Simulation summary

alpha-Al2O3 [R-3c], Ge on Al's site next to a vacancy of O, net spin 0 μB at charge -1 and 1 μB at charge -2 by DD-r2SCAN (remark: a lower electronic state was found; such values missed their lab check) → vertical optical emission energy, conduction band to defect, charge -1 before capture 0.36 eV, vertical photoionisation energy for electron release from charge state -2 4.21 eV, vertical emission energy for radiative hole capture at charge state -2 5.94 eV, vertical photoionization energy for hole emission from charge state -1 9.79 eV
Si, S_Si-In_Si complex, total spin moment of 0 μB in the +1 charge state and 1 μB in the 0 charge state by HSE06 (remark: such energies were too low in their lab check) → vertical optical emission energy, conduction band to defect, charge +1 before capture 0.14 eV, vertical photoionisation energy for electron release from charge state 0 0.23 eV, vertical emission energy for radiative hole capture at charge state 0 0.91 eV, vertical photoionization energy for hole emission from charge state +1 1.00 eV
beta-Ga2O3 [#12], V_Ga-Hf_Ga complex, Ga sites: CN = 4 to O, d_avg = 1.84 Å, and CN = 4 to O, d_avg = 1.84 Å, M = 2 μB (q = +2), 1 μB (q = +1) by HISS (remark: one charge is never the lowest (negative U); the pair isn't bound at some charges; such values missed their lab check) → vertical optical emission energy, conduction band to defect, charge +2 before capture 0.82 eV, vertical photoionisation energy for electron release from charge state +1 5.29 eV
bixbyite In2O3 [Ia-3], Hg on In's site, on the In site with 6 O neighbours at a mean 2.19 Å, net spin 1 μB at charge 0 and 0 μB at charge -1 by DD-r2SCAN (remark: the host also self-traps holes; such values missed their lab check) → vertical emission energy for radiative hole capture at charge state -1 1.15 eV, vertical photoionization energy for hole emission from charge state 0 2.90 eV
rutile TiO2 [P42/mnm], Au on Ti's site, net spin 0 μB at charge -1 and 1 μB at charge -2 by HSE06 (remark: depends on the cell's size; a lower state was found; such energies were too low in their lab check) → vertical optical emission energy, conduction band to defect, charge -1 before capture 0.11 eV, vertical photoionisation energy for electron release from charge state -2 2.21 eV
quartz (SiO2) [#154], Li_i-S_O complex, total spin moment of 1 μB in the 0 charge state and 0 μB in the -1 charge state by HSE06 (remark: one charge is never the lowest (negative U); such energies were too low in their lab check) → vertical optical emission energy, conduction band to defect, charge 0 before capture 0.52 eV, vertical photoionisation energy for electron release from charge state -1 4.52 eV, vertical emission energy for radiative hole capture at charge state -1 3.30 eV, vertical photoionization energy for hole emission from charge state 0 7.30 eV
monoclinic HfO2 [P21/c], Ti on Hf's site next to interstitial Li, net spin 0 μB at charge +1 and 1 μB at charge 0 by r2SCAN (remark: the host also self-traps holes; such energies were too low in their lab check) → vertical emission energy for radiative hole capture at charge state 0 2.03 eV, vertical photoionization energy for hole emission from charge state +1 3.83 eV
HfZrO4 [Pc], Al on Hf's site, net spin 1 μB at charge 0 and 0 μB at charge -1 by HSE06 (remark: the same atoms are lower as another defect; such energies were too low in their lab check) → vertical optical emission energy, conduction band to defect, charge 0 before capture 3.07 eV
wurtzite GaN [P63mc], Be on Ga's site next to Ca on Ga's site, net spin 1 μB at charge +1 and 0 μB at charge 0 by HSE06 (remark: such energies were too low in their lab check) → vertical optical emission energy, conduction band to defect, charge +1 before capture 1.70 eV, vertical photoionization energy for hole emission from charge state +1 1.52 eV
MgO [Fm-3m], Na on Mg's site, net spin 1 μB at charge 0 and 0 μB at charge -1 by HISS (remark: such values missed their lab check) → vertical optical emission energy, conduction band to defect, charge 0 before capture 5.59 eV, vertical photoionization energy for hole emission from charge state 0 2.22 eV
beta-Si3N4, H_i-V_Si complex, total spin moment of 1 μB in the 0 charge state and 0 μB in the -1 charge state by HSE06 (remark: such energies were too low in their lab check) → vertical optical emission energy, conduction band to defect, charge 0 before capture 3.76 eV, vertical photoionization energy for hole emission from charge state 0 2.01 eV
4H-SiC [P63mc], Ge on Si's site next to a vacancy of Si, on the quasi-cubic site of Si and the quasi-cubic site of Si, net spin 2 μB at charge -2 and 1 μB at charge -3 by HSE06 (remark: the spin is unsure; the pair isn't bound at some charges; such energies were too low in their lab check) → vertical optical emission energy, conduction band to defect, charge -2 before capture 0.11 eV, vertical photoionisation energy for electron release from charge state -3 0.79 eV, vertical emission energy for radiative hole capture at charge state -3 2.35 eV, vertical photoionization energy for hole emission from charge state -2 3.03 eV
bixbyite Y2O3, F_O defect, total spin moment of 1 μB in the 0 charge state and 0 μB in the -1 charge state, with a metastable structure in the 0 charge state by HSE06 (remark: it has rearranged away from the named sites; such energies were too low in their lab check) → vertical optical emission energy, conduction band to defect, charge 0 before capture 0.17 eV, vertical photoionisation energy for electron release from charge state -1 1.81 eV
wurtzite AlN [P63mc], W on Al's site, net spin 2 μB at charge +1 and 3 μB at charge 0 by HISS (remark: the spin is unsure; such values missed their lab check) → vertical optical emission energy, conduction band to defect, charge +1 before capture 1.23 eV, vertical photoionisation energy for electron release from charge state 0 3.31 eV, vertical emission energy for radiative hole capture at charge state 0 3.31 eV, vertical photoionization energy for hole emission from charge state +1 5.39 eV
CdTe, Tc_Cd defect, total spin moment of 4 μB in the +1 charge state and 5 μB in the 0 charge state by r2SCAN (remark: the spin is unsure; such energies were too low in their lab check) → vertical optical emission energy, conduction band to defect, charge +1 before capture 0.73 eV, vertical photoionization energy for hole emission from charge state +1 0.45 eV
InGaZnO4 [#10], Zn_Ga-Ga_Zn complex, ordered-cation model, N↑ − N↓ equivalent to 1 μB at q = +1 and 0 μB at q = 0, q = 0 not in its lowest-energy configuration but a metastable one by r2SCAN (remark: one charge would lose its carrier to a band; such energies were too low in their lab check) → vertical optical emission energy, conduction band to defect, charge +1 before capture 1.46 eV, vertical photoionization energy for hole emission from charge state +1 0.33 eV